Relaxed structures from a DFT study of MoF5 adsorbed on Mo(110) precovered with 10.7 CO per nm²

They can include metastable forms and reference structures, such as a clean host or a free molecule. Learned potentials proposed many of the starting structures, and made any amorphous part.

A slab (C12F5Mo65O12, net moment 0.6 μB), relaxed in rev-vdW-DF2 with the first 32 atoms held:
94
Lattice="10.9074 0 0 -3.6358 10.2836 0 0 0 27.5" pbc="T T F"
Mo 0 0 6
Mo 2.727 0 6
Mo 5.454 0 6
Mo 8.181 0 6
Mo -0.909 2.571 6
Mo 1.818 2.571 6
Mo 4.545 2.571 6
Mo 7.272 2.571 6
Mo -1.818 5.142 6
Mo 0.909 5.142 6
Mo 3.636 5.142 6
Mo 6.363 5.142 6
Mo -2.727 7.713 6
Mo 0 7.713 6
Mo 2.727 7.713 6
Mo 5.454 7.713 6
Mo 0.909 1.285 8.226
Mo 3.636 1.285 8.226
Mo 6.363 1.285 8.226
Mo 9.089 1.285 8.226
Mo 0 3.856 8.226
Mo 2.727 3.856 8.226
Mo 5.454 3.856 8.226
Mo 8.181 3.856 8.226
Mo -0.909 6.427 8.226
Mo 1.818 6.427 8.226
Mo 4.545 6.427 8.226
Mo 7.272 6.427 8.226
Mo -1.818 8.998 8.226
Mo 0.909 8.998 8.226
Mo 3.636 8.998 8.226
Mo 6.363 8.998 8.226
Mo 1.829 2.593 10.441
Mo 4.569 2.568 10.43
Mo 5.439 7.723 10.445
Mo -0.924 10.277 10.437
Mo 1.829 10.282 10.395
Mo 7.265 10.282 10.435
Mo 8.2 0.007 10.465
Mo 7.262 2.583 10.453
Mo 9.981 2.573 10.464
Mo -1.798 5.139 10.466
Mo 3.621 5.125 10.456
Mo 6.378 5.144 10.466
Mo 0.892 5.178 10.495
Mo 0.004 7.705 10.482
Mo 2.726 7.691 10.469
Mo 8.177 7.711 10.482
Mo 3.644 1.271 12.598
Mo 9.081 1.264 12.624
Mo 2.725 3.853 12.592
Mo 7.27 6.417 12.602
Mo -1.861 8.99 12.64
Mo 0.914 9.022 12.601
Mo 0.885 1.248 12.661
Mo 6.395 1.311 12.669
Mo 0.019 3.817 12.678
Mo 5.43 3.843 12.701
Mo 4.524 6.439 12.662
Mo 3.594 8.993 12.703
Mo 8.201 3.858 12.773
Mo -0.926 6.43 12.776
Mo 1.835 6.385 12.752
Mo 6.346 8.992 12.771
C -0.412 8.29 14.005
C 1.121 3.355 14.323
C 7.348 8.071 14.342
C 9.255 3.112 14.394
C 7.298 4.731 14.403
C 2.615 9.309 14.443
C 5.432 9.814 14.426
C 4.511 4.153 14.482
C 0.993 0.541 14.568
C 3.773 1.154 14.646
C 6.56 1.883 14.621
C 4.411 6.986 14.625
F -0.946 5.884 14.867
F 1.574 6.398 14.906
O -0.257 8.163 15.283
O 1.568 3.226 15.397
O 9.462 2.836 15.513
O 7.097 5.026 15.516
O 7.638 7.823 15.451
O 5.235 10.107 15.54
O 4.205 4.214 15.602
O 2.308 9.377 15.566
O 1 0.307 15.702
O 3.812 1.085 15.793
O 6.649 2.055 15.761
O 4.413 7.163 15.767
Mo 0.153 6.704 16.404
F 0.427 4.961 16.904
F 1.366 7.516 17.52
F -1.259 6.921 17.566

A slab (C12F5Mo65O12), relaxed in rev-vdW-DF2 with the first 32 atoms held:
94
Lattice="10.9074 0 0 -3.6358 10.2836 0 0 0 27.5" pbc="T T F"
Mo 0 0 6
Mo 2.727 0 6
Mo 5.454 0 6
Mo 8.181 0 6
Mo -0.909 2.571 6
Mo 1.818 2.571 6
Mo 4.545 2.571 6
Mo 7.272 2.571 6
Mo -1.818 5.142 6
Mo 0.909 5.142 6
Mo 3.636 5.142 6
Mo 6.363 5.142 6
Mo -2.727 7.713 6
Mo 0 7.713 6
Mo 2.727 7.713 6
Mo 5.454 7.713 6
Mo 0.909 1.285 8.226
Mo 3.636 1.285 8.226
Mo 6.363 1.285 8.226
Mo 9.089 1.285 8.226
Mo 0 3.856 8.226
Mo 2.727 3.856 8.226
Mo 5.454 3.856 8.226
Mo 8.181 3.856 8.226
Mo -0.909 6.427 8.226
Mo 1.818 6.427 8.226
Mo 4.545 6.427 8.226
Mo 7.272 6.427 8.226
Mo -1.818 8.998 8.226
Mo 0.909 8.998 8.226
Mo 3.636 8.998 8.226
Mo 6.363 8.998 8.226
Mo 2.741 0.01 10.442
Mo -0.905 2.575 10.437
Mo 1.825 2.583 10.424
Mo 4.556 2.563 10.442
Mo 7.281 2.559 10.446
Mo 3.627 5.131 10.424
Mo 6.359 5.126 10.442
Mo 0.894 5.152 10.449
Mo 2.724 7.708 10.437
Mo 1.832 10.278 10.446
Mo 4.551 10.279 10.447
Mo -1.826 5.17 10.495
Mo -0.029 7.71 10.495
Mo 5.469 7.712 10.46
Mo 8.176 7.717 10.454
Mo -3.63 10.269 10.46
Mo 0.915 1.304 12.634
Mo 4.529 6.415 12.634
Mo 3.654 1.289 12.665
Mo 6.391 1.265 12.682
Mo 9.119 1.251 12.662
Mo 5.457 3.838 12.665
Mo 8.192 3.814 12.678
Mo -0.008 3.86 12.673
Mo 2.723 3.859 12.665
Mo 1.812 6.433 12.673
Mo 7.219 6.377 12.699
Mo -0.98 6.477 12.743
Mo 0.952 9.001 12.678
Mo 3.678 8.981 12.662
Mo 6.393 8.976 12.694
Mo -1.788 9.063 12.699
C 1.905 4.441 14.44
C 5.705 1.752 14.525
C 2.925 1.866 14.469
C 7.418 4.007 14.546
C -0.796 4.095 14.533
C 4.672 4.335 14.469
C 1.324 7.1 14.531
C 0.512 9.671 14.545
C 0.267 1.43 14.563
C 8.516 1.453 14.596
C 4.191 6.986 14.562
C 3.285 9.484 14.595
F 6.77 6.333 14.831
Mo 8.026 7.822 14.767
F 6.387 8.98 14.831
F -1.895 9.501 14.832
F -1.266 6.678 14.917
O 2.804 1.998 15.616
O 4.509 4.407 15.617
O 1.766 4.54 15.591
O 0.156 1.421 15.712
O 8.387 1.5 15.742
O 5.564 1.852 15.67
O 7.261 4.021 15.69
O -0.938 4.144 15.68
O 4.163 7.093 15.711
O 1.23 7.218 15.679
O 3.198 9.591 15.741
O 0.447 9.814 15.689
F 8.037 7.814 16.668

A slab (C12F5Mo65O12, net moment 0.4 μB), relaxed in rev-vdW-DF2 with the first 32 atoms held:
94
Lattice="10.9074 0 0 -3.6358 10.2836 0 0 0 27.5" pbc="T T F"
Mo 0 0 6
Mo 2.727 0 6
Mo 5.454 0 6
Mo 8.181 0 6
Mo -0.909 2.571 6
Mo 1.818 2.571 6
Mo 4.545 2.571 6
Mo 7.272 2.571 6
Mo -1.818 5.142 6
Mo 0.909 5.142 6
Mo 3.636 5.142 6
Mo 6.363 5.142 6
Mo -2.727 7.713 6
Mo 0 7.713 6
Mo 2.727 7.713 6
Mo 5.454 7.713 6
Mo 0.909 1.285 8.226
Mo 3.636 1.285 8.226
Mo 6.363 1.285 8.226
Mo 9.089 1.285 8.226
Mo 0 3.856 8.226
Mo 2.727 3.856 8.226
Mo 5.454 3.856 8.226
Mo 8.181 3.856 8.226
Mo -0.909 6.427 8.226
Mo 1.818 6.427 8.226
Mo 4.545 6.427 8.226
Mo 7.272 6.427 8.226
Mo -1.818 8.998 8.226
Mo 0.909 8.998 8.226
Mo 3.636 8.998 8.226
Mo 6.363 8.998 8.226
Mo 5.471 0.013 10.434
Mo -0.899 2.562 10.425
Mo 1.813 2.578 10.426
Mo 4.544 2.577 10.438
Mo 0.899 5.142 10.444
Mo 3.624 5.137 10.437
Mo 6.337 5.144 10.441
Mo 2.727 7.711 10.429
Mo 2.741 0.012 10.452
Mo 7.284 2.588 10.454
Mo 9.082 5.15 10.501
Mo -2.727 7.712 10.461
Mo -0.021 7.709 10.478
Mo 5.472 7.716 10.479
Mo 4.554 10.282 10.452
Mo 7.279 10.261 10.483
Mo 8.166 3.808 12.587
Mo 6.33 1.234 12.682
Mo 9.072 1.23 12.666
Mo 0.876 1.267 12.652
Mo 3.616 1.264 12.674
Mo 0.002 3.884 12.698
Mo 2.731 3.882 12.694
Mo 5.458 3.865 12.677
Mo 7.23 6.379 12.693
Mo -0.913 6.498 12.734
Mo 1.815 6.457 12.655
Mo 4.523 6.455 12.666
Mo 6.393 8.947 12.737
Mo 0.935 8.972 12.654
Mo 3.649 8.977 12.661
Mo -1.778 9.051 12.707
C -1.217 4.053 14.361
C 5.497 1.138 14.538
C 0.059 1.189 14.518
C 8.295 1.326 14.54
C 2.802 1.393 14.536
C 6.419 3.648 14.454
C 1.176 3.848 14.46
C 3.809 3.939 14.464
C 1.989 6.479 14.704
C 4.871 6.52 14.679
C 0.676 8.913 14.686
C 3.594 9.013 14.716
F 7.357 5.918 14.803
Mo 8.156 7.707 14.764
F -1.009 6.695 14.867
F 6.481 8.823 14.879
F -1.792 9.399 14.855
O 9.4 4.1 15.489
O 6.664 3.606 15.585
O 1.243 3.814 15.622
O 3.928 3.956 15.623
O -0.079 1.146 15.667
O 5.364 1.123 15.691
O 2.653 1.433 15.681
O 8.151 1.377 15.687
O 4.995 6.549 15.821
O 0.59 8.88 15.83
O 2.047 6.464 15.851
O 3.577 9.033 15.865
F 8.118 7.679 16.663

A slab (C12F5Mo65O12, net moment 0.5 μB), relaxed in rev-vdW-DF2 with the first 32 atoms held:
94
Lattice="10.9074 0 0 -3.6358 10.2836 0 0 0 27.5" pbc="T T F"
Mo 0 0 6
Mo 2.727 0 6
Mo 5.454 0 6
Mo 8.181 0 6
Mo -0.909 2.571 6
Mo 1.818 2.571 6
Mo 4.545 2.571 6
Mo 7.272 2.571 6
Mo -1.818 5.142 6
Mo 0.909 5.142 6
Mo 3.636 5.142 6
Mo 6.363 5.142 6
Mo -2.727 7.713 6
Mo 0 7.713 6
Mo 2.727 7.713 6
Mo 5.454 7.713 6
Mo 0.909 1.285 8.226
Mo 3.636 1.285 8.226
Mo 6.363 1.285 8.226
Mo 9.089 1.285 8.226
Mo 0 3.856 8.226
Mo 2.727 3.856 8.226
Mo 5.454 3.856 8.226
Mo 8.181 3.856 8.226
Mo -0.909 6.427 8.226
Mo 1.818 6.427 8.226
Mo 4.545 6.427 8.226
Mo 7.272 6.427 8.226
Mo -1.818 8.998 8.226
Mo 0.909 8.998 8.226
Mo 3.636 8.998 8.226
Mo 6.363 8.998 8.226
Mo 5.465 0.001 10.4
Mo 1.834 2.566 10.447
Mo 4.544 2.58 10.444
Mo 7.255 2.588 10.446
Mo 3.626 5.133 10.448
Mo 6.36 5.138 10.442
Mo -0.91 10.276 10.428
Mo 7.276 10.26 10.403
Mo 8.201 0.019 10.461
Mo -0.912 2.583 10.479
Mo 0.903 5.16 10.507
Mo 9.082 5.153 10.457
Mo -2.717 7.705 10.474
Mo -0.005 7.709 10.489
Mo 2.733 7.691 10.47
Mo 5.457 7.709 10.458
Mo 0.962 1.323 12.628
Mo 3.69 1.256 12.633
Mo 9.097 1.274 12.599
Mo -0.02 3.896 12.588
Mo 0.924 9.021 12.609
Mo 6.375 1.316 12.664
Mo 2.725 3.866 12.662
Mo 5.431 3.852 12.704
Mo 1.847 6.383 12.736
Mo 4.551 6.438 12.675
Mo 7.312 6.469 12.702
Mo 3.617 8.999 12.694
Mo 6.361 9.035 12.703
Mo -1.834 9.06 12.719
Mo 8.178 3.873 12.754
Mo -0.94 6.434 12.785
C 1.401 2.639 14.037
C -0.367 8.17 14.009
C 9.268 3.045 14.286
C 2.611 9.319 14.422
C 5.538 9.791 14.403
C 4.592 4.181 14.527
C 7.389 4.638 14.495
C 7.105 7.308 14.548
C -2.455 9.866 14.489
C 6.602 1.81 14.635
C 4.236 7.014 14.601
C 3.792 1.127 14.685
O 1.741 3.549 14.784
F -0.842 5.739 14.843
F 1.632 6.357 14.869
O -0.214 8.035 15.295
O 9.637 2.788 15.37
O 2.293 9.375 15.544
O 5.321 10.089 15.513
O 7.241 4.756 15.644
O -2.605 10.108 15.616
O 4.329 4.227 15.657
O 4.168 7.172 15.745
O 7.107 7.524 15.69
O 3.781 1.079 15.834
O 6.707 1.96 15.774
Mo 0.244 6.568 16.385
F 0.632 4.83 16.83
F -1.201 6.685 17.521
F 1.401 7.416 17.535

A slab (C12F5Mo65O12), relaxed in rev-vdW-DF2 with the first 32 atoms held:
94
Lattice="10.9074 0 0 -3.6358 10.2836 0 0 0 27.5" pbc="T T F"
Mo 0 0 6
Mo 2.727 0 6
Mo 5.454 0 6
Mo 8.181 0 6
Mo -0.909 2.571 6
Mo 1.818 2.571 6
Mo 4.545 2.571 6
Mo 7.272 2.571 6
Mo -1.818 5.142 6
Mo 0.909 5.142 6
Mo 3.636 5.142 6
Mo 6.363 5.142 6
Mo -2.727 7.713 6
Mo 0 7.713 6
Mo 2.727 7.713 6
Mo 5.454 7.713 6
Mo 0.909 1.285 8.226
Mo 3.636 1.285 8.226
Mo 6.363 1.285 8.226
Mo 9.089 1.285 8.226
Mo 0 3.856 8.226
Mo 2.727 3.856 8.226
Mo 5.454 3.856 8.226
Mo 8.181 3.856 8.226
Mo -0.909 6.427 8.226
Mo 1.818 6.427 8.226
Mo 4.545 6.427 8.226
Mo 7.272 6.427 8.226
Mo -1.818 8.998 8.226
Mo 0.909 8.998 8.226
Mo 3.636 8.998 8.226
Mo 6.363 8.998 8.226
Mo 5.438 0.013 10.413
Mo 9.978 2.548 10.441
Mo 7.254 2.582 10.413
Mo -1.813 5.149 10.449
Mo -0.006 7.706 10.449
Mo 2.742 7.739 10.441
Mo 8.18 0.001 10.481
Mo 1.837 2.577 10.48
Mo 4.551 2.567 10.451
Mo 3.636 5.122 10.48
Mo 6.369 5.143 10.46
Mo 0.893 5.153 10.467
Mo -2.706 7.698 10.478
Mo 5.477 7.698 10.452
Mo -3.614 10.266 10.452
Mo -0.908 10.277 10.46
Mo 6.36 1.287 12.649
Mo 9.057 1.307 12.601
Mo -0.021 3.855 12.649
Mo 2.701 3.875 12.64
Mo 1.812 6.447 12.65
Mo 3.605 9.021 12.601
Mo 0.905 1.298 12.689
Mo 3.644 1.292 12.683
Mo 5.451 3.847 12.683
Mo 8.182 3.843 12.661
Mo 4.532 6.427 12.69
Mo 7.29 6.407 12.712
Mo -1.793 8.987 12.712
Mo 0.922 9.001 12.661
Mo 6.37 8.993 12.675
Mo -0.872 6.401 12.801
C 0.911 5.14 14.067
C -0.081 1.998 14.321
C 3.543 7.123 14.321
C 5.39 9.685 14.307
C 2.924 1.845 14.493
C 4.688 4.34 14.493
C 6.443 6.908 14.498
C -2.547 9.619 14.498
C -1.592 6.909 14.64
C 6.127 1.451 14.679
C 7.797 4.054 14.667
C 0.594 9.293 14.667
O 1.072 5.024 15.345
O -0.48 2.212 15.403
O 3.208 7.428 15.403
O 5.015 9.95 15.386
O 2.728 2.054 15.62
O 4.426 4.455 15.62
O 6.216 7.044 15.632
O -2.751 9.787 15.632
O 6.04 1.512 15.826
O 7.62 4.121 15.803
O -1.81 7.063 15.765
O 0.471 9.438 15.803
F 0.638 6.97 17.049
F -0.907 4.786 17.05
Mo 0.905 5.143 17.269
F 1.223 3.337 17.505
F 2.714 5.446 17.504
F 0.593 5.365 19.064
